Simulation summary

BEEF-vdW predicts that I substituting for Se in Y2MnSe4 in I41/amd (1 in 16) (remark: doubtful: the moment doesn't fit the electron count, so bands are partly filled on this k-mesh) has a cell spin magnetic moment of 19.15 μB and a maximum site-projected spin moment of 4.283 μB.

TASK predicts that a substitutional Cl impurity at the Se site (next to 3 Ti) in trigonal S2 Se4 Sn2 Ti1 in P3̄m1 (1 of 16 replaced) (remark: doubtful) has a cell spin magnetic moment of 1 μB.

TM predicts that a neutral Cl vacancy in trigonal Cs₂PbCl₆ (caesium hexachloroplumbate(IV)) in P3̄ (cell size N_atoms = 27) has a cell spin magnetic moment of 1 μB and a maximum site-projected spin moment of 0.206 μB.

PBEsol gives a substitutional Ti impurity at the Bi site in rhombohedral Bi1 Br6 In1 K2 in R3 (1 of 4 replaced) a cell spin magnetic moment of 1 μB and a maximum site-projected spin moment of 0.881 μB.

r²SCAN predicts that Bi substituting for Sb in U3Pd3Sb4 in I-43d (1 in 16) has a cell spin magnetic moment of 24 μB and a maximum site-projected spin moment of 2.095 μB.

PBEsol predicts that a substitutional Zn impurity at the Co site in tetragonal Co1 Ir2 Ni1 in I4/mmm (11.1% Zn doping) (remark: doubtful) has a cell spin magnetic moment of 2.087 μB.

r2SCAN+D3(BJ)-ATM gives Sb substituting for Si in Si2SSe3 in Cm (25% Sb) a cell spin magnetic moment of 1 μB and a maximum site-projected spin moment of 0.218 μB.

r²SCAN gives a substitutional Sc impurity at the Gd site (site 1 of 3) in monoclinic gadolinium sesquioxide (8.33% Sc doping) a cell spin magnetic moment of 77 μB and a maximum site-projected spin moment of 6.753 μB.